Calculated properties

Q: What does MS1 give for Mo6NbTa2 (P-31m)?
A: The DOS within ~0.2 eV of EF is 0.471 states/eV per atom.

Task: estimate the DFT-r2SCAN result for Cs2KPdCl5F (Cm) (remark: doubtful: the average over energy may be far from the value at the Fermi level itself, and can even change the other way).
Answer: DOS within ~0.2 eV of EF 0.512 states/eV per atom

Q: What does DFT-PBEsol give for Mo3GeSi2 (P4/mmm) (on the lattice of Ru3GeSi2)?
A: The DOS within ~0.2 eV of EF is 0.935 states/eV per atom, the unscreened plasma energy averaged over polarisation directions is 7.482 eV, the Drude plasma frequency for light polarized in the basal plane is 7.713 eV, the free-carrier plasma energy in the c direction is 6.998 eV, the ρ0λ averaged over transport directions is 4.877 10⁻¹⁶ Ω m² and the ab-plane ρ × λ is 4.509 10⁻¹⁶ Ω m².

Task: estimate the optB88-vdW result for IrCu3 (Pmm2).
Answer: DOS within ~0.2 eV of EF 0.685 states/eV per atom

Q: What does TM give for AgRu2W (Cmcm) (on the lattice of WRu2Ir)?
A: The DOS within ~0.2 eV of EF is 0.900 states/eV per atom.

Q: What does DFT-PBEsol give for tantalum metal (Im-3m) (+6.75% shear strain between [110] and [001])?
A: The DOS within ~0.2 eV of EF is 1.382 states/eV per atom, the Fermi-surface average of vF is 5.822 10⁵ m/s, the unscreened plasma energy averaged over polarisation directions is 9.096 eV, the ρ0λ averaged over transport directions is 4.051 10⁻¹⁶ Ω m², the strain energy per atom is 20.44 meV atom⁻¹ and the shear stress τ is 5.023 GPa.
In experiments on unstrained Ta (Im-3m), the plasma energy is 6.2 eV.

Task: estimate the DFT-r2SCAN result for Ca2Ni (I4/mcm).
Answer: DOS within ~0.2 eV of EF 0.613 states/eV per atom, unscreened plasma energy averaged over polarisation directions 3.263 eV, Drude plasma frequency for light polarized in the basal plane 3.055 eV, free-carrier plasma energy in the c direction 3.643 eV, ρ0λ averaged over transport directions 19.56 10⁻¹⁶ Ω m² and ab-plane ρ × λ 22.02 10⁻¹⁶ Ω m²

Q: What does rVV10 give for Sr2Mg2PdPtSi4 (C222) (+2.25% biaxial strain in the (100) plane)?
A: The DOS within ~0.2 eV of EF is 0.339 states/eV per atom, the strain energy per atom is 9.102 meV atom⁻¹ and the average in-plane stress (σxx + σyy)/2 (tensile > 0) is 3.216 GPa.